Calculated properties

compound & space group & system & theory & remark & result \\
\hline
gaseous W(NtBu)(NMe2)2 & - & name: (tert-butylimido)bis(dimethylamido)tungsten & G0W0@ωB97X-D3(BJ)//ωB97X-D3(BJ) & not checked against measurements & binding energy of occupied level 1 (counted from the highest, with levels of like energy grouped) 5.7 eV; binding energy of occupied level 2 (counted from the highest, with levels of like energy grouped) 8.4 eV; binding energy of occupied level 3 (counted from the highest, with levels of like energy grouped) 8.9 eV; binding energy of occupied level 4 (counted from the highest, with levels of like energy grouped) 9.3 eV; binding energy of occupied level 5 (counted from the highest, with levels of like energy grouped) 11.6 eV; binding energy of occupied level 6 (counted from the highest, with levels of like energy grouped) 12.0 eV \\
N$_2$O* → N$_2$* + O* on Ir(111) already carrying 7.8 × 10¹⁴ Cl adatoms/cm² & - & in-plane cell area 1.03 nm² & rev-vdW-DF2 & not checked against measurements; the layer rearranges into a higher form than its reference, and a lower one may exist; the search may have missed a lower arrangement of the layer & reaction energy (each species adsorbed separately) -1.44 eV \\
monoclinic zirconia & - & Cl$_{O}$-Si$_{Zr}$ pair, charge +1, at a 3-fold site of O, C1 symmetry, atom: the defect's Si, with 5 O and 1 Cl as neighbours & r2SCAN & - & on-site force constant (stiffest axis, with all other atoms held) 28.7 eV/Å²; on-site force constant (middle axis, with all other atoms held) 22.1 eV/Å²; on-site force constant (softest axis, with all other atoms held) 20.5 eV/Å² \\
hexagonal titanium & #194 & substitutional V solute on the Ti site at the (0001) deformation fault (I2) & PBEsol on r²SCAN geometries & not checked against measurements; this method finds another magnetic state & segregation energy (on the site nearest the fault plane, negative if bound) -0.089 eV \\
gaseous LaCl3(NCMe) & - & name: (acetonitrile)trichlorolanthanum & binary-encounter-Bethe (BEB) theory on G0W0 levels//ωB97X-D3(BJ) & not checked against measurements & peak total electron-impact ionization cross section 22.7 Å²; electron energy at the peak of the ionization cross section 68 eV \\
the reaction SiH2Cl2* → SiHCl2* + H* on Si-terminated C54-TiSi2(111) precovered with 4.4 CH3CH(CH3)O per nm² & - & 1.36 nm² cell & RPBE//rev-vdW-DF2 & the layer has a lower arrangement that the search missed; the surface itself rearranges; counts from the reactant's rearranged layer; the top may be too high, as its layer is in a higher form than the reactant's; the search may have missed a lower arrangement of the layer; getting through the layer probably has a higher barrier & energy of the transition state relative to the gas-phase reactant 2.34 eV \\
W adatom on Mo(211) & - & - & transition-state theory on r²SCAN+rVV10 & this method missed its lab check on barriers; the adatom is metastable, as it's lower once it enters or rearranges the surface; the slab's magnetism may be an artefact & rate per path of hopping in the second easiest direction (25 °C) 1.3e-34 s⁻¹; rate per path of hopping in the second easiest direction (100 °C) 2.3e-25 s⁻¹; rate per path of hopping in the second easiest direction (250 °C) 8.4e-15 s⁻¹; rate per path of hopping in the second easiest direction (400 °C) 6e-09 s⁻¹ \\
hydroxylated m-HfO$_2$(001) with 7.6 bridging OH per nm² & - & reaction O-H* + (O)2SiCl2* → (O)3SiCl* + HCl (later ligand exchange; following O-H* + SiCl4 → O-SiCl3* + HCl and then O-H* + O-SiCl3* → (O)2SiCl2* + HCl; the grafted Si is bonded to three O of the surface), in-plane supercell area of 1.06 nm² & RPBE//r²SCAN+rVV10 & r2SCAN+rVV10 missed its lab check on barriers; the products lie above the transition state; the saddle covers only part of the step; the saddle may be that of another motion & activation barrier 0.88 eV; overall barrier (largest rise from any state to a later one, desorption included) 1.32 eV \\
AlN(0001) with 3/4 ML of F (1 ML = one per top-layer Al atom) & - & F atom (bonded to W; F-W 1.83 Å) of intact adsorbed WF6, areal coverage of 1.00 per square nanometer & r²SCAN ΔSCF on r²SCAN+rVV10 geometries & not checked against measurements; the slab has an unscreened polarization field; a bond of the surface opens & initial-state part of the F 1s shift (relative to F bonded to W in gaseous WF6) 0.71 eV \\
amorphous In-Ga-Zn-O (In:Ga:Zn = 2:3:1) & - & O atom (bonded to 1 In and 2 Ga; 3.83 Å from the defect) (the higher in coupling of 2 such) at interstitial H (charge +1; as a hydroxyl; nearest metals Ga at 2.5 Å, In at 2.6 Å, In at 2.6 Å, In at 2.8 Å and Zn at 3.2 Å) & HSE06 on r²SCAN geometries & such values missed their lab check; a learned potential made the glass; includes a lasting rearrangement of the glass & quadrupole coupling C_Q of ¹⁷O 5.66 MHz \\
hexagonal lanthanum oxide & #164 & Y$_{La}$-Va$_{O}$ pair, charge -1, spin 1/2, on the O site with 6 La at a mean 2.73 Å, about C1 symmetry, nucleus: O with 1 Y at 2.29 Å and 3 La at 2.31 to 2.35 Å, 4.56 Å from the atom with the most spin & PBEsol on HSE06 geometries & this charge is never the stable one; the defect's images may have set the spin's place & isotropic ¹⁷O hyperfine coupling a -0.40 MHz; axial ¹⁷O hyperfine coupling b (A∥ = a + 2b) -2.72 MHz; quadrupole coupling eQVzz/h of ¹⁷O 0.79 MHz; net spin on the atom (in its Voronoi cell) 0.052 electrons \\
initially bare Ru(10-10), after adsorbing 4.4 I per nm² & - & removal of one surface atom as RuI4(g), 0.92 nm² cell & rev-vdW-DF2//r²SCAN+rVV10 & not checked against measurements; an upper bound; r2SCAN+rVV10's magnetism here may be an artefact & removal energy (at the easiest site found, with any ligands taken from the surface) 11.60 eV \\
Ce(C$_{10}$H$_{12}$N$_2$O$_8$)(OH)²⁻ ion in water solution & - & roughly pentagonal bipyramidal, doublet, ligand bound by 2 amine N and 4 carboxyl O; ligand, in any protonation state: ethylenediaminetetraacetate & ωB97M-V/SMD//B3LYP-D4 with no outer waters & - & intrinsic atomic orbital charge on Ce 1.31 e; intrinsic atomic orbital charge on the ethylenediaminetetraacetate ligand -2.76 e; intrinsic atomic orbital charge on the hydroxide ligand -0.55 e; intrinsic atomic orbital charge on the most positive H 0.365 e; spin population on Ce 1.01 \\
SiO2 on the polar faces of 4H-SiC (model 4) & - & C atom (bonded to 1 C at 1.65 Å and 3 Si at 1.88 to 1.95 Å; 1.2 Å from the defect's centre; 1.3 Å into the 4H-SiC from the interface at the Si face (0001) of 4H-SiC) at a regular C-C bond with added 2 H (charge +2; 0.1 Å into the 4H-SiC from the interface at the Si face (0001) of 4H-SiC) in a stack & PBEsol ΔSCF on HSE06 geometries & atoms' shifts narrowly missed their lab check; one small model of the interface; a bond of the stack has broken; the named bond stays whole, and another breaks & core-level C 1s binding-energy shift (relative to the mean line inside the 4H-SiC without the defect) 1.72 eV; initial-state part of the C 1s shift (relative to the mean line inside the 4H-SiC without the defect) 1.67 eV; final-state (screening) part of the C 1s shift (relative to the mean line inside the 4H-SiC without the defect) 0.05 eV \\
bare a-InGaZnO$_4$ surface & - & recoil ejection of Ga from the surface, Ga recoil perpendicular to and away from the surface, site 1.28 Å below the outermost atom, 4 Ga–O surface bonds, cell area 1.16 nm², 0 K & r²SCAN molecular dynamics & not checked against measurements; it probably has to squeeze past another atom; a learned potential made the glass & threshold recoil energy 14.7 eV; ratio of the threshold recoil energy to the frozen-atom removal energy 1.23 \\
cubic ruthenium monosilicide & #221 & Mo diffusing by the vacancy mechanism, substitutional on the Si site, paired with a Si vacancy, chemical potentials limited by the elemental phases or spontaneous vacancy formation, competing compounds neglected & RPBE on r²SCAN geometries & the same calculation in r2SCAN missed its lab check; an upper bound; diffusion in real samples may be far faster & activation energy of diffusion with equilibrium vacancies (Ru-rich) 2.64 eV; activation energy of diffusion with equilibrium vacancies (Si-rich) 3.12 eV \\
wurtzite gallium nitride & - & Ca$_{Ga}$-Ga$_{i}$ pair, lowest formation energy configuration for each q & HSE06 & not checked against measurements & relaxation volume (charge 0) 29.8 Å³; slope of the formation energy with tensile biaxial strain in the (001) plane (charge 0) -383 meV/%; slope of the formation energy with tensile strain under uniaxial stress along [100] (charge 0, minimum over orientations) -185 meV/%; slope of the formation energy with tensile strain under uniaxial stress along [100] (charge 0, maximum over orientations) -79 meV/% \\
gaseous Ge(allyl)Me3 & - & name: (allyl)trimethylgermane & G0W0@ωB97X-D3(BJ)//ωB97X-D3(BJ) & not checked against measurements & binding energy of occupied level 12 (counted from the highest, with levels of like energy grouped) 21.7 eV; binding energy of occupied level 13 (counted from the highest, with levels of like energy grouped) 21.9 eV; binding energy of occupied level 14 (counted from the highest, with levels of like energy grouped) 22.9 eV; binding energy of occupied level 15 (counted from the highest, with levels of like energy grouped) 24.7 eV \\
bond scission in SiHCl$_3$* yielding SiHCl$_2$* + Cl* on Si-terminated NiSi$_2$(111) after adsorption of an additional 15.6 Si atoms nm⁻² & - & in-plane cell area 1.15 nm² & harmonic transition-state theory on optB88-vdW//rev-vdW-DF2 & the same calculation in rev-vdW-DF2 missed its lab check on clean surfaces' barriers; the saddle is mainly another motion than the bond's breaking & log10 of the forward rate constant in s⁻¹ (200 °C) 7.7; log10 of the forward rate constant in s⁻¹ (300 °C) 8.5; log10 of the forward rate constant in s⁻¹ (400 °C) 9.1; log10 of the reaction probability per collision from the gas (300 °C) -3.9 \\
t-phase (P42/nmc) ZrO$_2$ with Mg dopants on 3.12% of cation sites and both compensating (1.56%) and uncompensated (3.12%) vacancies on the O sublattice & - & fully relaxed Zr$_{31}$MgO$_{61}$ supercell, one special quasi-random structure & PBEsol & the same calculation in r2SCAN+rVV10 missed its lab check & energy relative to the polar Pca21 phase 9.9 meV per formula unit \\
SiCl$_2$* ⟶ SiCl* + Cl* on a 4.4 nm⁻² Cl-precovered, Si-terminated Mo$_3$Si(110) surface & - & in-plane cell area 1.35 nm² & rev-vdW-DF2 & this method missed its lab check on clean surfaces' barriers & activation barrier from the adsorbed reactant 0.48 eV; reverse activation barrier from the separately adsorbed products 0.55 eV; energy of the transition state less that on the clean surface, both relative to the gas -0.09 eV \\
amorphous Ga-Zn oxide (Ga:Zn = 1:1) & - & Zn atom (bonded to 4 O; 3.27 Å from the defect) at interstitial H (charge -1; as H on metal; nearest metals Zn at 1.6 Å, Zn at 1.8 Å, Ga at 2.9 Å, Zn at 3.2 Å and Zn at 3.3 Å) & LAK on r²SCAN geometries & such values missed their lab check; a learned potential made the glass; usually not the lowest form at this charge & quadrupole coupling C_Q of ⁶⁷Zn 42.6 MHz \\
O vacancy decorated with 2 H atoms in the interfacial region of Al$_2$O$_3$ on GaN(0001) & - & 1.1 Å inside the a-Al$_2$O$_3$ layer, measured from interface 1 with the Ga-face (0001) of GaN & HSE06 & one site in one model; includes a wider rearrangement of the stack; not checked against measurements & binding energy (positive if bound) relative to 2 free H atoms (charge +1 before and after) 4.22 eV \\
bimolecular gas-phase insertion step GeH$_2$ + SiCl$_4$ → GeH$_2$ClSiCl$_3$ & - & - & PW6B95-D3(BJ)//ωB97X-D3(BJ) & - & reaction enthalpy at 298 K -150.4 kJ/mol \\